At the r²SCAN level, RbSbO3 in I4_1md shows a calculated density of 5.66 g cm⁻³ and a cohesive energy of 4.06 eV atom⁻¹.
At the r2SCAN+rVV10 level, Cs3Bi in Fm-3m shows a volume per atom of 49.0 A^3/atom.
At the r2SCAN+rVV10 level, thallous triiodide in Pnma shows a theoretical bandgap energy of 1.67 eV.
When Li3AlAs2 (orthorhombic, Ibca) is measured, the density is 3.048 g/cm³ (calculated from lattice parameters, X-ray). At the r2SCAN+rVV10 level, Li3AlAs2 in Ibam shows a calculated density of 3.11 g cm⁻³, an energy relative to competing phases of -7 meV per atom and a cohesive energy of 3.21 eV atom⁻¹.
At the a learned potential, Reuss's bound at 300 K, on a structure that the potential relaxed and DFT didn't level, SrOs4As12 in Im-3 shows a MLIP-predicted bulk modulus (Reuss average) at room temperature of 139.9 GPa.
At the r²SCAN level, HoCu3Cl6 in Pmn2_1 (spin-unpolarized) shows a formation energy of -1.39 eV atom⁻¹.
As measured, Ga2Se3 (β, Cc) has a band gap of 2.04 eV (77 K, indirect, electroabsorption). At the HSE06 level, orthorhombic gallium sesquiselenide shows a theoretical bandgap energy of 1.56 eV.
At the r2SCAN+rVV10 level, CsNbO2F2 in P31m shows a pressure derivative of the average refractive index (dn/dP) of 21.83 10⁻³ per GPa, a highest photoelastic stress coefficient of 24.3 per TPa, a maximum M_2 (longitudinal acoustic mode) of 71.74 10⁻¹⁵ s³/kg and a highest value of the Brillouin figure n⁷p²/(ρv) of 782.2 10⁻⁹ m² s/kg.
At the r²SCAN level, BaPdBi in P-6m2 shows a calculated density of 7.89 g cm⁻³, an energy relative to competing phases of -20 meV per atom, a cohesive energy of 3.66 eV atom⁻¹ and an electronic density of states at the Fermi level N(E_F) of 0.68 per eV per atom.
According to r2SCAN+rVV10, Ba5Zr5Ge2S19 in P21 has a formation energy of -1.80 eV atom⁻¹.
At the PBEsol level, LiTi3P4 in R-3m shows an intrinsic (phonon-limited) resistivity along the easy transport direction at room temperature of 56.79 μΩ-cm, a maximum-to-minimum directional resistivity ratio of 4.82, a phonon-limited electrical resistivity at 77 K from the Ziman formula of 8.09 μΩ-cm, a phonon-limited TCR at room temperature of 0.40 % per K, a Drude scattering time τ at room temperature of 8.9 fs and a ħω_p (PBEsol) of 2.66 eV.
According to r²SCAN, PtAlO2 in R-3m has a calculated density of 10.17 g cm⁻³, an energy relative to competing phases of -9 meV per atom, a cohesive energy of 5.94 eV atom⁻¹ and an electronic density of states at the Fermi level N(E_F) of 0.12 per eV per atom.
At the at 0 K, r2SCAN level, Sr2MoO5 in P4mm shows a largest clamped electro-optic coefficient of 5.52 pm/V, a maximum clamped electro-optic figure of merit n³r of 40.6 pm/V and a maximum clamped n³r/ε (ε along the applied field) of 3.25 pm/V.
At the PBE level, indium orthoarsenate in Cmcm shows a net spin moment of 0.00 μ_B/atom.
At the r2SCAN, from the optical spectrum level, Na5Pb3Sb in P63/mcm shows a plasma frequency ω_p of the free electrons of 3.10 eV.
At the r²SCAN level, ZnI2·H2O in P2_1 (window: 120 400) shows a dominant Raman peak position (120–400 cm⁻¹ window) of 141 cm⁻¹, a Raman efficiency of the most intense line between 120 and 400 cm⁻¹ of 117.9 10⁻⁹ per cm and steradian, a total Raman scattering efficiency in the 120–400 cm⁻¹ range (excluding LO modes) of 356.3 10⁻⁹ per cm and steradian, an area of the dominant Raman band in the 120–400 cm⁻¹ window normalised to the whole-spectrum area of 14 % and a maximum zone-center phonon frequency without the nonanalytic correction of 3638 cm⁻¹.
At the r²SCAN level, copper(I) tetrathiophosphate in I-42m shows a calculated density of 4.23 g cm⁻³, an energy relative to competing phases of 6 meV per atom and a cohesive energy of 3.73 eV atom⁻¹.
At the r²SCAN level, K2PtP2 in Cmcm shows a volume per atom of 24.6 A^3/atom.
At the r2SCAN, of the electrons alone, at long wavelengths level, Na2BiInS4 in P2/c shows an index of refraction (n) of 2.906 and a refractive index anisotropy (Δn) of 0.365.
At the r2SCAN+rVV10 level, CsBi2ClF6 in Cmcm shows a volume per atom of 18.2 A^3/atom.
According to r2SCAN+rVV10, Ti2CO in R-3m has a largest principal plasma frequency of 6.55 eV and a plasma frequency anisotropy (ω_p,max − ω_p,min) of 3.15 eV.
At the PBEsol, Reuss's bound at 300 K level, DyMg5CuAg3 in P4mm shows a Reuss-averaged bulk modulus at room temperature (PBEsol) of 52.6 GPa.
In the lab, Mg3In (AuCu3 type, Pm-3m) shows a band gap of 0 eV (a metal, no gap). According to r²SCAN, Mg3In in Cmmm has a theoretical bandgap energy of 0.00 eV.
At the r²SCAN level, TbCrC2 in Pnma shows a calculated density of 8.05 g cm⁻³, an energy relative to competing phases of 150 meV per atom and an electronic density of states at the Fermi level N(E_F) of 0.32 per eV per atom.